triclinic PbCl6F2 in #2 was studied in r2SCAN+rVV10, where its hole mass (along [110]) equals 0.55 m_e and its hole mass (at 3° from the normal to the ab plane) equals 26 m_e.
Within r2SCAN+rVV10, monoclinic CrBa5N5 in #12 is found to have a hole mass (at 2° from a) of 0.87 m_e, a hole mass (along b) of 1.8 m_e and a hole mass (at 2° from the normal to the ab plane) of 4.2 m_e.
Within r2SCAN+rVV10, rhombohedral HfTl2I6 in #148 is found to have a hole mass (in the ab plane) of 0.89 m_e and a hole mass (along c) of 2.6 m_e.
Within r2SCAN+rVV10, monoclinic C14H12S6 in #15 is found to have a hole mass (at 14° from a) of 0.81 m_e, a hole mass (along b) of 2.3 m_e and a hole mass (at 14° from the normal to the ab plane) of 5.0 m_e.
Within DFT-r2SCAN, monoclinic CdScO5As in #15 is found to have a hole mass (at 6° from the normal to the ab plane) of 1.5 m_e, a hole mass (at 6° from a) of 4.9 m_e and a hole mass (along b) of 17 m_e.
Within DFT-r2SCAN, Ca4Al6O12(SO4) in I-4 is found to have a hole mass (in the ab plane) of 13 m_e and a hole mass (along c) of 15 m_e.
Within r2SCAN+U, monoclinic UK3I2Cl6 in #12 is found to have a hole mass (along b) of 2.3 m_e and a hole mass (along c) of 8.5 m_e.
trigonal Nb2MgSr3O9 in #164 was studied in DFT-r2SCAN, where its hole mass (in the ab plane) equals 1.9 m_e and its hole mass (along c) equals 1.9 m_e.
Within r2SCAN+U, alpha-MnSO4 is found to have a hole mass (along a) of 3.5 m_e, a hole mass (along b) of 4.6 m_e and a hole mass (along c) of 14 m_e.
triclinic Ag2Rb3HP4O14 in #2 was studied in DFT-r2SCAN, where its hole mass (along a) equals 1.1 m_e.
Within r2SCAN+U, monoclinic FeBiTl2O6 in #15 is found to have a hole mass (along b) of 3.5 m_e, a hole mass (at 16° from the normal to the ab plane) of 5.2 m_e and a hole mass (at 16° from a) of 11 m_e.
trigonal Mo2SmCsO8 in #164 was studied in DFT-r2SCAN, where its hole mass (in the ab plane) equals 5.0 m_e and its hole mass (along c) equals 5.1 m_e.
monoclinic UIn2SrSe4 in #10 was studied in r2SCAN+rVV10, where its hole mass (normal to the ab plane) equals 0.59 m_e, its hole mass (along b) equals 0.77 m_e and its hole mass (along a) equals 2.2 m_e.
Within r2SCAN+rVV10, triclinic C10H10Cl2N2 in #2 is found to have a hole mass (at 4° from [110]) of 4.7 m_e, a hole mass (at 2° from [101]) of 12 m_e and a hole mass (at 12° from [1−1−1]) of 24 m_e.
Within r2SCAN+rVV10, rhombohedral Bi2BaNa2Rb2 in #166 is found to have a hole mass (in the ab plane) of 0.78 m_e and a hole mass (along c) of 1.6 m_e.
Within DFT-r2SCAN, monoclinic K3EuP2O8 in #11 is found to have a hole mass (along a) of 7.5 m_e, a hole mass (along b) of 10 m_e and a hole mass (normal to the ab plane) of 19 m_e.
Tl2GeF6 in P-3m1 was studied in DFT-r2SCAN, where its hole mass (in the ab plane) equals 1.7 m_e and its hole mass (along c) equals 6.5 m_e.
Within r2SCAN+rVV10, triclinic C26H16N4O4 in #2 is found to have a hole mass (at 26° from [11−1]) of 4.9 m_e, a hole mass (at 26° from b) of 6.3 m_e and a hole mass (at 19° from [1−11]) of 7.9 m_e.
Within r2SCAN+rVV10, tetragonal C9H20Br5N in #82 is found to have a hole mass (in the ab plane) of 3.9 m_e and a hole mass (along c) of 2.0 m_e.
Within r2SCAN+U+rVV10, orthorhombic CoHPO3·H2O in #29 is found to have a hole mass (along c) of 4.1 m_e and a hole mass (along a) of 4.7 m_e.
Within r2SCAN+rVV10, orthorhombic AlBa3Sb3 in #64 is found to have a hole mass (along c) of 0.41 m_e, a hole mass (along b) of 1.0 m_e and a hole mass (along a) of 2.2 m_e.
triclinic C7H3NF2 in #2 was studied in r2SCAN+rVV10, where its hole mass (at 2° from c) equals 2.7 m_e, its hole mass (at 22° from the normal to the bc plane) equals 9.6 m_e and its hole mass (at 14° from [1−10]) equals 25 m_e.
Within r2SCAN+rVV10, C26H18Br2Cl2CuN4O6S2 in P-1 is found to have a hole mass (at 11° from [111]) of 2.0 m_e, a hole mass (at 9° from [11−1]) of 8.2 m_e and a hole mass (at 10° from [1−10]) of 49 m_e.
monoclinic K3RbCs2H6 in #12 was studied in r2SCAN+rVV10, where its hole mass (at 24° from c) equals 0.63 m_e, its hole mass (along b) equals 1.5 m_e and its hole mass (at 12° from [101]) equals 2.3 m_e.